Calculated properties

Crystal	Space group	Theory	Remark	Calculated blueshift of the absorption onset from the bandgap [eV]	Direct absorption onset at α = 10 μm⁻¹ [eV]	Absorption coefficient at 589 nm from direct transitions [per μm]	Ideal solar cell efficiency for a 0.5 μm thick absorber with direct absorption only [%]
HfGeSe3	Pnma	r2SCAN+rVV10 shifted to the HSE06 gap	-	0.14	2.17	2.5	24.2
Ba2Bi	P4/nmm	r2SCAN+rVV10 shifted to the HSE06 gap	-	0.29	1.04	14	7.8
SrSnSe3	Pnma	r2SCAN+rVV10 shifted to the HSE06 gap	-	0.54	1.44	14	14.5
Cd2O(OH)2	P-3m1	r2SCAN+rVV10 shifted to the HSE06 gap	-	0.16	3.91	0.00	13.1
Na4Tm3ScTe8	R-3m	r2SCAN+rVV10 shifted to the HSE06 gap	4f levels left out	0.42	2.75	0.89	16.7
LiNpTi2O8	C2/m	r2SCAN shifted to the HSE06 gap	-	0.16	3.56	0.00	7.8
La6PtCl11	C2/m	r2SCAN+rVV10 shifted to the HSE06 gap	-	0.52	1.22	25	10.3
Na3GaP2	Ibam	r2SCAN shifted to the HSE06 gap	-	0.23	2.31	1.8	18.9
BaBiCuSe3	P21/m	r2SCAN shifted to the HSE06 gap + SOC	-	0.27	2.22	8.3	24.3
TlGdZnSe3	Cmcm	r2SCAN+rVV10 shifted to the HSE06 gap	-	0.11	3.36	0.00	6.5
IrSiS	P21	r2SCAN shifted to the HSE06 gap	-	0.27	2.13	7.8	20.5
CaAg2SiS4	I222	r2SCAN shifted to the HSE06 gap	-	1.42	3.54	0.036	4.3